First-principles data

## gas-phase dissociation SnH2(NMe2)⁺ → SnH2 + NMe2⁺
ωB97M-V//ωB97X-D3(BJ) results
remark: not checked against measurements; a ground state's spin is unsure; the ion is taken intact, though it has a lower isomer
dissociation energy at 0 K: 3.73 eV

## Cu [Fm-3m], C trapped at a vacancy, C next to 5 Cu
PBEsol on rescaled r2SCAN geometries results
remark: not checked against measurements
binding energy of interstitial C to the vacancy (positive if they attract, without zero-point energy): 0.17 eV
binding energy of interstitial C to the vacancy (positive if they attract, with zero-point energy from r2SCAN): 0.19 eV

## isolated Au adatom on the bare MgO(100) surface, prior to any reaction with the substrate
r2SCAN+rVV10 results
remark: this method missed its lab check
binding energy against the free atom (positive if bound): 1.34 eV

## the transition state of the gas-phase ligand exchange Rh(CH2CHCH2)3 + SiCl4 → Rh(CH2CHCH2)2Cl + SiCl3CH2CHCH2, singlet path
ωB97X-D3(BJ) results
magnitude of the imaginary frequency: 204 cm-1
total Hirshfeld charge on the first reactant's atoms: 0.02 e

## SiHCH3 adsorbed on Si-terminated tetragonal MoSi2(112)
optB88-vdW//rev-vdW-DF2 results
remark: the same calculation in rev-vdW-DF2 missed its lab check
formation energy (against CH4(g), SiH4(g) and H2(g)): -0.38 eV

## first transition state in the aqueous cleavage of the B-O bond of B(OH)2-OSi(OH)3 (a cluster model of borosilicate glass) by F⁻, 3 further explicit waters, etchant at 1 mol/L, associative path; at this point: B-F forms
B3LYP-D4/C-PCM results
B-O distance (bond to the leaving group): 1.393 Å
magnitude of the imaginary frequency: 238 cm-1
B-F distance (forming bond): 2.040 Å
angle between the forming bond and the bond to the leaving group: 98 degrees

## Si0.5Ge0.5(100)(2×1) with two H per dimer (one on each atom), etch step (*Ge)2Si(OH)2 + H2O(g) → (*Ge)Si(OH)3 + *GeH (H2O breaking the Si-Ge back bond; once the site has reacted with 1 H2O), cleavage of the 2.38 Å bond of the Si initially coordinated by O at 1.64 and 1.65 Å and Ge at 2.38 and 2.39 Å, cell area 1.22 nm²
RPBE//r2SCAN+rVV10 results
remark: r2SCAN+rVV10 missed its lab check on barriers; one random arrangement of the alloy
activation barrier (from the adsorbed state): 1.28 eV
transition-state energy (relative to the separated reactants): 1.06 eV
reverse barrier: 1.29 eV

## MoBr4 adsorbed on the Mo (110) facet
rev-vdW-DF2 results
remark: this method missed its lab check on binding energies; some starts fell apart, so it may be short-lived
harmonic free energy of adsorption at 10 Pa (200 °C): -4.94 eV
harmonic free energy of adsorption at 10 Pa (300 °C): -4.66 eV
harmonic free energy of adsorption at 10 Pa (400 °C): -4.37 eV

## gaseous TaF3(NCO), name: trifluoro(isocyanato)tantalum
ωB97M-V//ωB97X-D3(BJ) results
remark: not checked against measurements
adiabatic ionization energy: 7.19 eV

## Ru(0001)-p(2×2)-O (θ = 1/4, hcp sites), Al atom (bonded to 2 H and N, and to O of the surface) of intact adsorbed AlH3(NMe3), areal coverage of 0.99 per square nanometer
r2SCAN ΔSCF on r2SCAN+rVV10 geometries results
remark: its lab check passed, but had no case like this; its calibration, in a metal, may not carry over; at best metastable, as a reacted form is lower
core-level Al 2p3/2 binding energy (from the Fermi level, calibrated to one measured line): 72.93 eV

## the gas-phase ion-pair formation e⁻ + IrClBr2 → IrClBr⁺ + Br⁻ + e⁻
B2GP-PLYP-D3(BJ)//ωB97X-D3(BJ) results
remark: not checked against measurements; a ground state's spin is unsure
thermochemical threshold energy at 0 K: 8.59 eV

## the reaction Ni(CO)3* → Ni(CO)2* + CO* on Ni/Si-terminated NiSi(010) (axes b < a < c)
optB88-vdW//rev-vdW-DF2 results
remark: this method puts whole depositions too far uphill
reaction energy (each species adsorbed separately): -0.33 eV

## amorphous InGaZnO4 of low density (5.53 g/cm³), O atom (bonded to 1 In, 1 Ga and 2 Zn; 2.88 Å from the defect) at interstitial H (charge -1; as a hydroxyl; nearest metals Zn at 2.3 Å, In at 2.6 Å, Zn at 2.9 Å, In at 2.9 Å and Ga at 2.9 Å)
HSE06 on r2SCAN geometries results
remark: such values missed their lab check; a learned potential made the glass; metals trap two of the electrons, and in HSE06 such forms are almost never as stable as charge +1; the sign means little, as η is near 1
quadrupole coupling C_Q of ¹⁷O: 4.22 MHz

## hexagonal rhenium diboride, r2SCAN lattice parameters and atomic positions
LAK + Boltzmann transport with a constant relaxation time results
remark: the same calculation in r2SCAN missed its lab check on Hall coefficients for a constant mean free path; the mean Hall coefficient's sign depends on the scattering that is assumed; so anisotropic that a polycrystal's value can lie far from the mean
ordinary weak-field Hall coefficient at 295 K (negative if electron-like) (field along a): 0.822 ×10⁻¹⁰ m³/C
ordinary weak-field Hall coefficient at 295 K (negative if electron-like) (field along c): -2.47 ×10⁻¹⁰ m³/C
ordinary weak-field Hall coefficient at 295 K (negative if electron-like) (averaged over directions): -0.274 ×10⁻¹⁰ m³/C

## gaseous Mo(O)EtCl, name: chloro(ethyl)oxomolybdenum
PBE0-D3(BJ)//ωB97X-D3(BJ) results
remark: not checked against measurements; a ground state's spin is unsure
vertical ionization energy: 7.55 eV
adiabatic ionization energy: 7.39 eV
vertical electron affinity: 0.59 eV
adiabatic electron affinity (the anion is rearranged): 2.44 eV

## RhAl [Pm-3m], free-standing 0.45 nm thick (100) film, 3 atomic layers, both faces Al-terminated
r²SCAN results
remark: the relaxation wasn't fully converged; magnetic here, unlike the bulk, perhaps spuriously; functionals differ widely on its moments
density of states at the Fermi level: 0.514 states/(eV atom)